Compound, Symmetry, Theory, Volume [Å³/atom]
WMoNbSSe5, Cm, GFN1-xTB (tight binding), 18
Au2Sb, P6_3/mmc, PET-OMAD-S (machine-learned potential), 21